Calculated properties

Within r2SCAN+rVV10, La₄Sb₂O in I4/mmm, No. 139 is found to have a bulk modulus of 70 GPa.
Hf₅Si₄ in P4₁2₁2, No. 92 was studied in PBEsol, where its bulk modulus equals 155 GPa.
Within r²SCAN, MgTa₂Pd₉ in I4/mmm, No. 139 is found to have a bulk modulus of 185 GPa.
Zr5O2N5 in C2/m was studied in r²SCAN, where its bulk modulus equals 239 GPa.
Within r2SCAN+U, monoclinic KGdW₂O₈ is found to have a bulk modulus of 101 GPa.
Within r2SCAN+rVV10, olivine-type Mn₂GeSe₄ is found to have a bulk modulus of 54 GPa.
Th₂Al in I4/mcm, No. 140 was studied in r²SCAN, where its bulk modulus equals 70 GPa.
Within r²SCAN, Lu₆Ge₄O₁₇ in P2/c, No. 13 is found to have a bulk modulus of 123 GPa.